Relaxed structures from a DFT study of these cases:
- MoCl5 adsorbed on a full inhibitor layer of butanal (bound by butanal → C4H7O* + ½ H2; 5.4 per nm²) on bare Pt(111)
- the reaction MoCl5 → MoCl4* + Cl* at a full inhibitor layer of butanal (bound by butanal → C4H7O* + ½ H2; 5.4 per nm²) on bare Pt(111)
- the reaction [C4H7O]* + MoCl5 → Cl* + [C4H7O]MoCl4* at a full inhibitor layer of butanal (bound by butanal → C4H7O* + ½ H2; 5.4 per nm²) on bare Pt(111)
- MoCl5 adsorbed on a full inhibitor layer of butanal (bound by butanal → C4H7O* + ½ H2; 5.4 per nm²), less one molecule per cell, on bare Pt(111)

They can include metastable forms and reference structures, such as a clean host or a free molecule. Learned potentials proposed many of the starting structures, and made any amorphous part.

A slab (C36H63O9Pt100), relaxed in r2SCAN+rVV10 with the first 50 atoms held:
208
Lattice="13.878 0 0 -6.939 12.0187 0 0 0 27.5" pbc="T T F"
Pt 0 1.602 6
Pt 2.776 1.602 6
Pt 5.551 1.602 6
Pt 8.327 1.602 6
Pt 11.102 1.602 6
Pt -1.388 4.006 6
Pt 1.388 4.006 6
Pt 4.163 4.006 6
Pt 6.939 4.006 6
Pt 9.715 4.006 6
Pt -2.776 6.41 6
Pt 0 6.41 6
Pt 2.776 6.41 6
Pt 5.551 6.41 6
Pt 8.327 6.41 6
Pt -4.163 8.814 6
Pt -1.388 8.814 6
Pt 1.388 8.814 6
Pt 4.163 8.814 6
Pt 6.939 8.814 6
Pt -5.551 11.217 6
Pt -2.776 11.217 6
Pt 0 11.217 6
Pt 2.776 11.217 6
Pt 5.551 11.217 6
Pt 1.388 0.801 8.266
Pt 4.163 0.801 8.266
Pt 6.939 0.801 8.266
Pt 9.715 0.801 8.266
Pt 12.49 0.801 8.266
Pt 0 3.205 8.266
Pt 2.776 3.205 8.266
Pt 5.551 3.205 8.266
Pt 8.327 3.205 8.266
Pt 11.102 3.205 8.266
Pt -1.388 5.609 8.266
Pt 1.388 5.609 8.266
Pt 4.163 5.609 8.266
Pt 6.939 5.609 8.266
Pt 9.715 5.609 8.266
Pt -2.776 8.012 8.266
Pt 0 8.012 8.266
Pt 2.776 8.012 8.266
Pt 5.551 8.012 8.266
Pt 8.327 8.012 8.266
Pt -4.163 10.416 8.266
Pt -1.388 10.416 8.266
Pt 1.388 10.416 8.266
Pt 4.163 10.416 8.266
Pt 6.939 10.416 8.266
Pt 2.782 0.01 10.505
Pt 5.562 0.031 10.531
Pt 8.363 0.018 10.464
Pt 11.151 0.013 10.536
Pt -1.353 2.369 10.501
Pt 1.438 2.434 10.498
Pt 4.218 2.436 10.528
Pt 6.952 2.407 10.521
Pt -2.741 4.787 10.482
Pt 0.065 4.809 10.506
Pt 2.799 4.835 10.549
Pt 8.38 4.777 10.506
Pt 5.577 4.854 10.535
Pt -4.124 7.241 10.512
Pt -1.36 7.207 10.518
Pt 1.45 7.246 10.541
Pt 6.959 7.207 10.499
Pt -2.752 9.641 10.517
Pt 0.038 9.597 10.542
Pt 5.574 9.594 10.532
Pt 9.776 2.423 10.584
Pt 4.212 7.246 10.622
Pt -5.52 9.611 10.612
Pt 2.806 9.597 10.57
Pt -6.902 11.97 10.562
Pt 0.116 1.627 12.736
Pt 2.884 1.678 12.747
Pt -1.256 3.984 12.704
Pt 8.411 6.392 12.696
Pt 0.081 11.294 12.744
Pt 2.787 11.268 12.728
Pt 8.404 1.636 12.765
Pt 7.006 4.034 12.777
Pt 4.234 4.066 12.808
Pt -2.607 6.347 12.754
Pt 0.117 6.424 12.755
Pt 2.845 6.437 12.836
Pt 7.136 8.809 12.836
Pt -1.29 8.881 12.793
Pt 5.727 11.237 12.804
Pt -2.65 11.315 12.796
Pt -4.011 8.766 12.932
Pt 11.198 1.617 12.985
Pt 5.649 1.687 13.023
Pt 1.476 4.018 13.025
Pt 9.779 4.031 12.976
Pt 5.623 6.449 12.968
Pt 4.192 8.913 13.007
Pt -5.383 11.263 12.982
Pt 1.419 8.853 13.074
C 10.07 4.778 14.754
C 6.107 6.887 14.794
C -3.337 8.63 14.76
C 4.579 9.661 14.767
O 5.303 10.678 14.814
C -4.812 11.483 14.841
O -3.01 5.72 14.88
O -2.119 8.701 14.934
C 11.38 1.71 14.951
C 5.879 1.756 14.995
C 1.241 3.737 14.991
O 6.698 7.953 15.007
C 1.09 8.802 15.03
H -0.345 10.384 15.08
O -3.62 11.402 15.116
H -0.345 5.131 15.178
H 4.485 3.295 15.345
H 9.36 1.308 15.475
O 6.906 1.417 15.528
H 3.822 1.709 15.496
O 12.253 2.364 15.469
O 1.643 2.737 15.524
H 3.439 11.935 15.465
H 0.5 0.585 15.554
H 1.217 5.724 15.643
H 1.232 10.831 15.645
C 0.559 4.854 15.736
H 6.048 4.965 15.678
O 1.385 7.827 15.672
C 0.487 10.026 15.698
C 10.355 0.962 15.781
C 4.699 2.301 15.767
H 9.206 7.399 15.782
H -5.126 9.065 15.812
H 9.118 3.243 15.904
H 8.337 4.788 15.889
C -4.262 8.406 15.924
H 7.327 10.905 15.889
C -5.849 11.746 15.897
C 9.325 4.311 15.977
H 4.659 5.956 16.004
C 5.757 5.985 15.957
H 3.964 8.081 16.072
C 4.076 9.166 16.093
H 3.05 9.544 16.174
H -1.654 11.114 17.013
H -0.588 8.843 17.111
C 0.017 9.752 17.121
H 2.478 0.72 17.18
H -0.481 3.722 17.229
C 0.228 4.554 17.192
H 7.47 6.316 17.195
H 5.931 9.393 17.159
C 10.585 1.113 17.278
C 4.908 2.358 17.273
H 11.019 4.249 17.283
C 10.02 4.694 17.281
H 10.179 5.774 17.297
H -1.203 6.175 17.283
C 6.386 6.441 17.269
C -3.591 8.565 17.282
H -3.148 9.562 17.333
C 4.882 9.675 17.283
H 4.867 10.765 17.273
C -5.258 12 17.277
H 6.232 7.513 17.377
H -2.759 7.86 17.359
H 11.553 0.683 17.544
H 10.669 2.173 17.522
H 5.875 2.827 17.481
H 3.664 4.114 17.538
H 4.977 1.341 17.668
H 1.128 4.225 17.717
C -0.794 10.918 17.659
H -4.783 11.089 17.652
H -0.204 11.833 17.687
H 8.509 0.967 17.848
H 2.824 2.606 17.825
H 0.878 9.541 17.765
H 2.404 11.438 17.827
H 0.153 1.387 17.87
C -0.353 5.796 17.858
H 0.388 6.597 17.903
C 3.779 3.113 17.961
C 9.46 0.477 18.075
C 0.624 0.477 18.252
H 8.432 9.001 18.332
C -4.562 8.364 18.437
H 6.779 11.749 18.401
H 9.009 3.197 18.497
C 9.239 4.264 18.514
H 6.036 4.655 18.465
C 5.855 5.729 18.501
H 8.967 7.331 18.497
H 8.292 4.798 18.589
H 4.779 5.873 18.606
H 4.308 8.067 18.629
C 4.331 9.158 18.603
H -1.163 10.716 18.668
H 3.31 9.509 18.769
H -0.697 5.585 18.873
H 3.964 3.22 19.032
H 9.634 0.551 19.151
H 1.059 0.703 19.227
H 9.807 4.468 19.424
H 6.331 6.119 19.403
H -4.086 8.608 19.389
H 4.94 9.498 19.443

A slab (C32Cl5H56MoO8Pt100, net moment 1.7 μB), relaxed in r2SCAN+rVV10 with the first 50 atoms held:
202
Lattice="13.878 0 0 -6.939 12.0187 0 0 0 30" pbc="T T F"
Pt 0 1.602 6
Pt 2.776 1.602 6
Pt 5.551 1.602 6
Pt 8.327 1.602 6
Pt 11.102 1.602 6
Pt -1.388 4.006 6
Pt 1.388 4.006 6
Pt 4.163 4.006 6
Pt 6.939 4.006 6
Pt 9.715 4.006 6
Pt -2.776 6.41 6
Pt 0 6.41 6
Pt 2.776 6.41 6
Pt 5.551 6.41 6
Pt 8.327 6.41 6
Pt -4.163 8.814 6
Pt -1.388 8.814 6
Pt 1.388 8.814 6
Pt 4.163 8.814 6
Pt 6.939 8.814 6
Pt -5.551 11.217 6
Pt -2.776 11.217 6
Pt 0 11.217 6
Pt 2.776 11.217 6
Pt 5.551 11.217 6
Pt 1.388 0.801 8.266
Pt 4.163 0.801 8.266
Pt 6.939 0.801 8.266
Pt 9.715 0.801 8.266
Pt 12.49 0.801 8.266
Pt 0 3.205 8.266
Pt 2.776 3.205 8.266
Pt 5.551 3.205 8.266
Pt 8.327 3.205 8.266
Pt 11.102 3.205 8.266
Pt -1.388 5.609 8.266
Pt 1.388 5.609 8.266
Pt 4.163 5.609 8.266
Pt 6.939 5.609 8.266
Pt 9.715 5.609 8.266
Pt -2.776 8.012 8.266
Pt 0 8.012 8.266
Pt 2.776 8.012 8.266
Pt 5.551 8.012 8.266
Pt 8.327 8.012 8.266
Pt -4.163 10.416 8.266
Pt -1.388 10.416 8.266
Pt 1.388 10.416 8.266
Pt 4.163 10.416 8.266
Pt 6.939 10.416 8.266
Pt 2.81 0.009 10.506
Pt 8.376 0.015 10.501
Pt 11.152 0.013 10.529
Pt 1.432 2.436 10.511
Pt 4.246 2.406 10.526
Pt 6.997 2.392 10.501
Pt 12.504 2.367 10.518
Pt -2.742 4.77 10.498
Pt 0.051 4.799 10.509
Pt 2.812 4.807 10.521
Pt 5.607 4.825 10.519
Pt 8.412 4.79 10.532
Pt -1.371 7.191 10.526
Pt 1.45 7.227 10.513
Pt 4.228 7.204 10.539
Pt 6.977 7.214 10.5
Pt -2.731 9.616 10.524
Pt 2.792 9.609 10.525
Pt 5.594 9.621 10.48
Pt -6.864 12.001 10.536
Pt -1.358 12.012 10.548
Pt -4.14 7.215 10.556
Pt -5.469 9.629 10.575
Pt 0.031 9.57 10.565
Pt 9.756 2.389 10.67
Pt 2.873 1.679 12.737
Pt -1.242 3.977 12.74
Pt 7.039 4.029 12.726
Pt 0.129 6.412 12.748
Pt 0.105 1.619 12.758
Pt 4.258 4.042 12.786
Pt -2.607 6.353 12.783
Pt 2.89 6.452 12.788
Pt 8.388 6.452 12.795
Pt -1.246 8.854 12.832
Pt 4.276 8.858 12.781
Pt 7.035 8.88 12.76
Pt 0.145 11.218 12.755
Pt 2.882 11.213 12.767
Pt 5.659 11.212 12.795
Pt -2.641 11.296 12.803
Pt 5.675 1.65 12.913
Pt 8.485 1.646 12.9
Pt 5.637 6.446 12.928
Pt -4.037 8.795 12.921
Pt 1.506 4.039 12.978
Pt 9.835 4.039 13.028
Pt 1.517 8.811 13.019
Pt -5.428 11.267 12.963
Pt 11.241 1.571 13.074
C 6.333 1.661 14.742
C -3.314 8.688 14.732
C 10.194 4.723 14.823
C 6.254 6.498 14.784
C -4.707 11.584 14.753
O 7.554 1.559 14.933
C 1.75 4.229 14.945
O -3.012 5.759 14.911
O -2.086 8.734 14.874
O -3.489 11.453 14.926
C 11.565 1.333 15.018
O 7.459 6.384 14.999
C 1.568 8.51 14.982
H 3.46 11.577 15.098
H 0.16 5.553 15.32
H 0.18 10.112 15.259
O 2.837 4.055 15.432
O 2.099 7.52 15.417
H 0.525 0.57 15.5
H 4.375 1.966 15.51
H -0.252 3.866 15.503
O 12.46 1.94 15.552
H 4.707 7.629 15.616
C 0.524 4.603 15.739
H -5.119 9.127 15.734
C 10.663 0.38 15.78
H 8.836 3.436 15.845
H 4.515 5.922 15.83
C 5.389 1.847 15.889
C 5.264 6.723 15.888
H 9.324 7.499 15.889
C -4.214 8.54 15.917
C 0.9 9.551 15.86
C -5.608 11.964 15.895
H 9.724 0.92 15.964
H 5.833 3.942 16.088
C 9.722 4.033 16.073
H 1.694 10.263 16.128
H -6.099 11.033 16.218
H 10.522 3.318 16.31
H 5.429 0.933 16.497
H 2.49 1.558 16.694
C 5.804 3.057 16.735
H -0.356 8.093 16.803
H 5.339 11.482 16.861
H 8.659 5.626 17.037
C 2.058 0.62 17.055
H 6.821 2.89 17.098
C 0.253 8.949 17.11
C 4.341 11.879 17.079
C 0.766 4.709 17.238
C -3.554 8.873 17.25
H -3.09 9.861 17.192
C 9.505 4.972 17.261
C 5.886 6.838 17.274
H 6.657 7.614 17.258
H 2.894 0 17.383
H 1.505 5.493 17.427
H 10.384 5.613 17.372
H -2.739 8.167 17.43
H 3.733 11.028 17.404
H 3.864 3.578 17.545
H 6.394 5.903 17.524
H -0.443 9.698 17.499
H 1.199 3.774 17.603
H -0.979 5.943 17.609
H -1.267 4.211 17.798
H 1.934 7.786 17.832
H 0.291 1.542 17.908
H 11.941 1.75 17.915
C 4.848 3.269 17.9
C -0.536 5.009 17.966
Cl 7.762 0.345 18.052
H 4.345 8.12 18.099
C 1.116 0.896 18.215
C 11.339 0.887 18.199
C 1.238 8.543 18.193
H -5.375 9.536 18.227
H 4.052 6.398 18.343
C 4.829 7.165 18.319
C -4.556 8.829 18.393
H 10.337 1.229 18.458
H 4.731 2.35 18.477
H 8.403 3.526 18.464
H 8.884 7.833 18.502
H 1.82 9.404 18.536
H 5.225 4.039 18.577
C 9.256 4.203 18.551
H -6.254 11.989 18.605
H 10.121 3.598 18.828
H 1.649 1.382 19.035
H -0.38 5.1 19.042
H 11.774 0.455 19.102
H 0.712 8.139 19.059
Cl -2.071 11.557 19.237
H 5.266 7.231 19.316
H -4.077 9.098 19.335
H 9.052 4.886 19.377
Mo 6.959 0.195 20.184
Cl 9.042 0.851 21.011
Cl 5.971 1.967 21.144
Cl 0.115 10.272 21.302

A slab (C32Cl5H56MoO8Pt100, net moment 1.7 μB), relaxed in r2SCAN+rVV10 with the first 50 atoms held:
202
Lattice="13.878 0 0 -6.939 12.0187 0 0 0 30" pbc="T T F"
Pt 0 1.602 6
Pt 2.776 1.602 6
Pt 5.551 1.602 6
Pt 8.327 1.602 6
Pt 11.102 1.602 6
Pt -1.388 4.006 6
Pt 1.388 4.006 6
Pt 4.163 4.006 6
Pt 6.939 4.006 6
Pt 9.715 4.006 6
Pt -2.776 6.41 6
Pt 0 6.41 6
Pt 2.776 6.41 6
Pt 5.551 6.41 6
Pt 8.327 6.41 6
Pt -4.163 8.814 6
Pt -1.388 8.814 6
Pt 1.388 8.814 6
Pt 4.163 8.814 6
Pt 6.939 8.814 6
Pt -5.551 11.217 6
Pt -2.776 11.217 6
Pt 0 11.217 6
Pt 2.776 11.217 6
Pt 5.551 11.217 6
Pt 1.388 0.801 8.266
Pt 4.163 0.801 8.266
Pt 6.939 0.801 8.266
Pt 9.715 0.801 8.266
Pt 12.49 0.801 8.266
Pt 0 3.205 8.266
Pt 2.776 3.205 8.266
Pt 5.551 3.205 8.266
Pt 8.327 3.205 8.266
Pt 11.102 3.205 8.266
Pt -1.388 5.609 8.266
Pt 1.388 5.609 8.266
Pt 4.163 5.609 8.266
Pt 6.939 5.609 8.266
Pt 9.715 5.609 8.266
Pt -2.776 8.012 8.266
Pt 0 8.012 8.266
Pt 2.776 8.012 8.266
Pt 5.551 8.012 8.266
Pt 8.327 8.012 8.266
Pt -4.163 10.416 8.266
Pt -1.388 10.416 8.266
Pt 1.388 10.416 8.266
Pt 4.163 10.416 8.266
Pt 6.939 10.416 8.266
Pt 2.818 0.003 10.504
Pt 8.381 0.009 10.5
Pt 11.161 0.011 10.532
Pt -1.364 2.363 10.523
Pt 1.437 2.427 10.514
Pt 4.249 2.404 10.528
Pt 7 2.391 10.496
Pt -2.734 4.767 10.497
Pt 0.059 4.786 10.513
Pt 2.818 4.805 10.531
Pt 5.605 4.821 10.528
Pt 8.409 4.795 10.525
Pt -1.366 7.185 10.522
Pt 1.457 7.215 10.504
Pt 6.976 7.217 10.499
Pt -2.725 9.611 10.524
Pt 2.8 9.607 10.522
Pt 5.602 9.623 10.48
Pt -6.857 11.996 10.539
Pt -1.351 12.007 10.546
Pt 9.763 2.385 10.644
Pt -4.14 7.213 10.561
Pt 4.231 7.196 10.552
Pt -5.46 9.628 10.582
Pt 0.037 9.563 10.56
Pt 2.887 1.659 12.734
Pt 7.046 4.028 12.725
Pt 0.128 6.382 12.742
Pt 0.114 1.605 12.771
Pt -1.23 3.965 12.756
Pt 4.273 4.031 12.804
Pt -2.596 6.337 12.786
Pt 2.903 6.453 12.814
Pt 8.395 6.465 12.798
Pt -1.237 8.834 12.827
Pt 4.298 8.869 12.78
Pt 7.049 8.887 12.764
Pt 0.16 11.199 12.756
Pt 2.899 11.218 12.768
Pt 5.677 11.22 12.802
Pt -2.617 11.282 12.803
Pt 5.693 1.638 12.906
Pt 8.496 1.639 12.872
Pt 5.645 6.449 12.943
Pt -4.021 8.79 12.934
Pt 1.522 4.017 12.976
Pt 9.828 4.042 12.983
Pt 1.53 8.795 12.967
Pt -5.401 11.264 12.978
Pt 11.251 1.59 13.068
C 6.377 1.634 14.726
C -3.289 8.675 14.742
C 10.109 4.705 14.802
C 6.311 6.482 14.776
C -4.648 11.608 14.753
O 7.601 1.54 14.897
C 1.911 4.138 14.916
O -3.045 5.693 14.946
O 7.535 6.431 14.942
C 1.633 8.281 14.866
O -2.059 8.703 14.872
O -3.433 11.45 14.923
C 11.414 1.56 15.04
O 2.239 7.273 15.178
H 3.128 11.889 15.174
O 3.051 4.026 15.303
H 0.122 9.691 15.35
H 5.574 11.201 15.339
H 0.632 0.669 15.49
H 4.446 2.008 15.521
H 0.214 5.259 15.469
O 12.02 2.425 15.621
H 0.039 3.547 15.682
C 10.799 0.399 15.796
H 9.381 2.996 15.837
C 0.744 4.37 15.839
H 4.753 7.473 15.763
H -5.057 9.172 15.783
C 1.407 0.007 15.895
C 5.449 1.8 15.889
H 8.366 4.402 15.872
H 4.681 5.748 15.891
C 5.381 6.593 15.946
H 9.326 7.522 15.921
C -4.171 8.55 15.945
C 0.937 9.175 15.858
C 9.411 4.079 15.972
H 1.672 9.952 16.103
H 6.059 3.829 16.226
H 3.894 9.617 16.215
H -6.072 11.12 16.206
C 4.987 11.48 16.23
H 5.427 0.84 16.423
H 10.29 0.807 16.675
H 2.608 1.569 16.737
C 5.945 2.912 16.817
H -0.078 7.547 16.818
H 12.593 0.014 16.896
C 4.478 10.225 16.912
C 2.139 0.639 17.073
C 0.459 8.453 17.118
H 6.936 2.641 17.184
H -2.948 9.813 17.191
H 11.049 4.215 17.336
C 1.144 4.514 17.302
C 9.99 4.478 17.324
C 6.094 6.671 17.293
H 6.79 7.515 17.279
C -3.468 8.854 17.263
H 5.318 9.617 17.259
H 1.823 5.364 17.405
H 9.937 5.566 17.433
H 6.709 5.775 17.427
H -2.695 8.099 17.433
H -3.988 12.006 17.404
H 4.034 3.534 17.616
H 1.705 3.628 17.61
H 2.351 7.523 17.617
H -0.279 9.103 17.599
Cl 0.85 11.965 17.6
H 3.855 10.467 17.775
H 0.376 1.589 17.918
H -0.664 5.561 17.899
C 4.987 3.142 17.975
H -0.732 3.814 18.13
C 1.577 8.123 18.095
C 1.185 0.92 18.225
C -0.077 4.687 18.193
H -5.223 9.639 18.27
H 9.298 2.701 18.371
H 4.377 6.006 18.441
C 5.112 6.814 18.446
H 4.566 7.756 18.39
C -4.452 8.878 18.423
H 4.801 2.211 18.515
C 9.263 3.789 18.471
H 8.212 4.086 18.516
H 8.922 7.914 18.542
H 2.043 9.035 18.475
H -6.209 12.017 18.597
H 5.405 3.857 18.687
H 1.196 7.568 18.954
H 1.712 1.385 19.059
H 0.212 4.813 19.237
Cl -1.849 11.581 19.332
H 9.718 4.04 19.43
H 5.631 6.787 19.406
H -3.941 9.113 19.357
Mo 0.46 11.897 19.838
Cl 9.721 0.11 20.159
Cl 6.971 1.827 20.861
Cl 0.449 9.978 21.007

A slab (C32H56O8Pt100), relaxed in r2SCAN+rVV10 with the first 50 atoms held:
196
Lattice="13.878 0 0 -6.939 12.0187 0 0 0 27.5" pbc="T T F"
Pt 0 1.602 6
Pt 2.776 1.602 6
Pt 5.551 1.602 6
Pt 8.327 1.602 6
Pt 11.102 1.602 6
Pt -1.388 4.006 6
Pt 1.388 4.006 6
Pt 4.163 4.006 6
Pt 6.939 4.006 6
Pt 9.715 4.006 6
Pt -2.776 6.41 6
Pt 0 6.41 6
Pt 2.776 6.41 6
Pt 5.551 6.41 6
Pt 8.327 6.41 6
Pt -4.163 8.814 6
Pt -1.388 8.814 6
Pt 1.388 8.814 6
Pt 4.163 8.814 6
Pt 6.939 8.814 6
Pt -5.551 11.217 6
Pt -2.776 11.217 6
Pt 0 11.217 6
Pt 2.776 11.217 6
Pt 5.551 11.217 6
Pt 1.388 0.801 8.266
Pt 4.163 0.801 8.266
Pt 6.939 0.801 8.266
Pt 9.715 0.801 8.266
Pt 12.49 0.801 8.266
Pt 0 3.205 8.266
Pt 2.776 3.205 8.266
Pt 5.551 3.205 8.266
Pt 8.327 3.205 8.266
Pt 11.102 3.205 8.266
Pt -1.388 5.609 8.266
Pt 1.388 5.609 8.266
Pt 4.163 5.609 8.266
Pt 6.939 5.609 8.266
Pt 9.715 5.609 8.266
Pt -2.776 8.012 8.266
Pt 0 8.012 8.266
Pt 2.776 8.012 8.266
Pt 5.551 8.012 8.266
Pt 8.327 8.012 8.266
Pt -4.163 10.416 8.266
Pt -1.388 10.416 8.266
Pt 1.388 10.416 8.266
Pt 4.163 10.416 8.266
Pt 6.939 10.416 8.266
Pt 2.8 0.011 10.505
Pt 5.578 0.001 10.534
Pt 8.377 0.012 10.494
Pt 11.151 0.011 10.532
Pt 1.429 2.436 10.52
Pt 4.241 2.41 10.53
Pt 6.991 2.397 10.503
Pt 12.506 2.366 10.524
Pt -2.739 4.768 10.492
Pt 0.055 4.796 10.516
Pt 2.805 4.806 10.532
Pt 5.595 4.832 10.522
Pt 8.399 4.791 10.515
Pt -4.125 7.224 10.521
Pt -1.355 7.188 10.521
Pt 1.452 7.226 10.529
Pt 6.96 7.213 10.507
Pt -2.735 9.619 10.516
Pt 2.793 9.599 10.536
Pt 5.585 9.618 10.492
Pt -6.873 12.002 10.541
Pt 9.756 2.386 10.648
Pt 4.22 7.204 10.553
Pt -5.486 9.629 10.574
Pt 0.037 9.57 10.55
Pt 2.872 1.671 12.743
Pt -1.243 3.977 12.748
Pt 7.019 4.05 12.74
Pt 8.362 6.445 12.742
Pt 0.126 11.21 12.727
Pt 0.098 1.617 12.772
Pt 4.254 4.044 12.791
Pt -2.608 6.348 12.767
Pt 0.13 6.405 12.766
Pt 2.882 6.449 12.808
Pt -1.273 8.836 12.814
Pt 4.263 8.847 12.808
Pt 7.026 8.857 12.776
Pt 2.878 11.211 12.761
Pt 5.655 11.208 12.797
Pt -2.65 11.28 12.782
Pt 5.672 1.647 12.909
Pt 8.483 1.645 12.869
Pt -4.059 8.781 12.891
Pt 1.508 4.031 13.014
Pt 9.802 4.057 12.967
Pt 5.627 6.444 13.004
Pt -5.43 11.26 12.963
Pt 11.237 1.597 13.078
Pt 1.496 8.816 13.058
C 6.352 1.596 14.723
C -3.392 8.665 14.719
C 10.063 4.735 14.778
C -4.738 11.594 14.763
O 7.573 1.503 14.921
O -3.065 5.703 14.936
C 6.045 6.43 14.933
O -2.175 8.716 14.914
C 11.346 1.55 15.047
C 1.724 4.15 14.983
C 1.348 8.672 15.032
O -3.538 11.431 14.994
H -0.089 10.254 15.084
H 3.036 11.897 15.102
H 0.096 5.491 15.261
O 7.201 6.414 15.301
H 5.45 11.159 15.305
H 0.472 0.615 15.408
H 4.411 1.927 15.523
O 2.769 3.839 15.502
O 1.796 7.717 15.613
H 8.62 9.072 15.624
O 11.932 2.395 15.68
H -0.225 3.837 15.709
H 4.316 5.532 15.748
H 4.234 7.261 15.653
C 10.696 0.374 15.764
H 9.302 3.061 15.842
H 8.279 4.467 15.788
C 0.533 4.628 15.781
H 9.186 7.449 15.778
C -4.359 8.49 15.849
C 0.639 9.804 15.766
C 1.264 0.01 15.862
C 5.409 1.689 15.888
C 9.318 4.147 15.94
C 4.908 6.44 15.922
H 1.403 10.574 15.938
H 3.708 9.585 16.058
H -6.171 11.114 16.216
C 4.849 11.415 16.193
H 5.363 0.686 16.335
H 5.973 3.691 16.397
H 10.165 0.772 16.636
H 2.438 1.638 16.599
C 4.298 10.136 16.795
C 5.884 2.724 16.906
H -0.561 8.435 16.894
H 5.515 11.923 16.895
C 1.944 0.753 17.006
C -0.026 9.37 17.073
H 5.113 9.482 17.117
H 6.886 2.457 17.248
C 0.88 4.97 17.225
H 1.551 5.831 17.223
C -3.798 8.79 17.231
H -3.4 9.81 17.245
C 9.846 4.606 17.292
H 9.857 5.7 17.32
H -0.793 10.116 17.307
H 2.728 0.127 17.44
H 10.885 4.285 17.383
C 5.394 6.538 17.364
H -2.953 8.125 17.428
H -0.98 6.041 17.547
H 6.038 7.417 17.463
H 0.148 1.792 17.638
H 6.033 5.678 17.587
H 3.938 3.165 17.742
H 1.428 4.137 17.676
H 3.664 10.334 17.662
C -0.37 5.276 18.035
H 1.683 8.466 18.045
C 0.937 1.168 18.069
C 4.924 2.838 18.08
H -0.989 4.382 18.142
H 3.605 7.472 18.141
H 8.165 9.297 18.12
H 3.618 5.716 18.293
H 8.607 7.6 18.291
C -4.872 8.618 18.296
C 0.922 9.218 18.251
C 9.02 4.063 18.446
H 7.981 4.395 18.379
C 4.241 6.61 18.351
H 0.46 0.297 18.526
H 9.019 2.969 18.453
H 1.427 10.162 18.473
H 4.809 1.875 18.585
H 5.285 3.561 18.814
H 1.42 1.739 18.865
H -0.116 5.632 19.036
H 0.381 8.912 19.149
H -4.482 8.823 19.294
H 9.417 4.402 19.405
H 4.607 6.702 19.376
